[optB88-vdW//PBE0-D3(BJ)] gas-phase reaction Si(CH3)3(OC(CF3)(CHC(CF3)(O))) → Si(CH3)3(OH) + CF3CCC(CF3)O (remark: not checked against measurements): heat of reaction, ΔH, at 298 K = 192.3 kJ/mol
[PBE0-D3(BJ)] gas-phase reaction V(NiPr2)4 → V(NHiPr)(NiPr2)3 + propene (remark: not checked against measurements): ΔrH(298 K) = 29.6 kJ/mol, entropy of reaction at 298 K and 1 bar = 206 J/(mol K)